Simulation summary

Within TASK on r2SCAN geometries, AlP (F-43m) with Cd on 6.25% of the Al sites (1.5×10²¹ cm⁻³) (periodic array of neutral dopants, at the undoped r2SCAN lattice, no spin-orbit coupling) (remark: not checked against measurements) is found to have an rms hole–impurity matrix element times supercell volume at momentum transfer 0.81 Å⁻¹, 0.16 eV from the band edge of 120 eV Å³.

Within DFT-r2SCAN, Cu-substituted ZnTe (F-43m, 3.12% Cu occupancy on the Zn site, 5.6×10²⁰ cm⁻³) (periodic array of neutral dopants, at the undoped r2SCAN+rVV10 lattice, no spin-orbit coupling) (remark: not checked against measurements) is found to have an rms hole–impurity matrix element times supercell volume at momentum transfer 0.52 Å⁻¹, 0.21 eV from the band edge of 110 eV Å³.

Within HSE06 on r2SCAN geometries, Zn-substituted AlAs (F-43m, 3.12% Zn occupancy on the Al site, 6.8×10²⁰ cm⁻³) (periodic array of neutral dopants, at the undoped r2SCAN lattice, no spin-orbit coupling) (remark: not checked against measurements) is found to have an rms hole–impurity matrix element times supercell volume at momentum transfer 0.55 Å⁻¹, 0.17 eV from the band edge of 65 eV Å³.

Within LAK on r2SCAN geometries, ZnTe (F-43m) with Na on 1.56% of the Zn sites (2.8×10²⁰ cm⁻³) (periodic array of neutral dopants, at the undoped r2SCAN+rVV10 lattice, no spin-orbit coupling) (remark: not checked against measurements) is found to have an rms hole–impurity matrix element times supercell volume at momentum transfer 0.45 Å⁻¹, 0.14 eV from the band edge of 25 eV Å³.

Within HSE06 on r2SCAN geometries, Zn-substituted Ge (Fd-3m, dopant site fraction 3.12%, dopant density 1.4×10²¹ cm⁻³) (periodic array of neutral dopants, at the undoped r2SCAN lattice, no spin-orbit coupling, conduction band edge taken at L) (remark: not checked against measurements) is found to have an rms hole–impurity matrix element times supercell volume at momentum transfer 0.78 Å⁻¹, 0.40 eV from the band edge of 160 eV Å³.

Within LAK on r2SCAN geometries, Si-substituted InSb (F-43m, 1.56% Si occupancy on the Sb site, 2.3×10²⁰ cm⁻³) (periodic array of neutral dopants, at the undoped r2SCAN+rVV10 lattice, no spin-orbit coupling) (remark: not checked against measurements) is found to have an rms hole–impurity matrix element times supercell volume at momentum transfer 0.42 Å⁻¹, 0.18 eV from the band edge of 33 eV Å³.

Ge-substituted BAs (F-43m, 1.56% Ge occupancy on the As site, 5.7×10²⁰ cm⁻³) (periodic array of neutral dopants, at the undoped r2SCAN lattice, no spin-orbit coupling) was studied in LAK on r2SCAN geometries (remark: not checked against measurements), where its rms hole–impurity matrix element times supercell volume at momentum transfer 0.57 Å⁻¹, 0.35 eV from the band edge equals 34 eV Å³.

Within LAK on r2SCAN geometries, Be-substituted AlSb (F-43m, 3.12% Be occupancy on the Al site, 5.4×10²⁰ cm⁻³) (periodic array of neutral dopants, at the undoped r2SCAN+rVV10 lattice, no spin-orbit coupling) (remark: not checked against measurements) is found to have an rms hole–impurity matrix element times supercell volume at momentum transfer 0.51 Å⁻¹, 0.21 eV from the band edge of 33 eV Å³.

Within LAK on r2SCAN geometries, Be-substituted BP (F-43m, 1.56% Be occupancy on the B site, 6.7×10²⁰ cm⁻³) (periodic array of neutral dopants, at the undoped r2SCAN lattice, no spin-orbit coupling) (remark: not checked against measurements) is found to have an rms hole–impurity matrix element times supercell volume at momentum transfer 0.60 Å⁻¹, 0.33 eV from the band edge of 30 eV Å³.

Within TASK on r2SCAN geometries, ZnSe (F-43m) with As on 6.25% of the Se sites (1.4×10²¹ cm⁻³) (periodic array of neutral dopants, at the undoped r2SCAN lattice, no spin-orbit coupling) (remark: not checked against measurements) is found to have an rms hole–impurity matrix element times supercell volume at momentum transfer 0.78 Å⁻¹, 0.21 eV from the band edge of 150 eV Å³.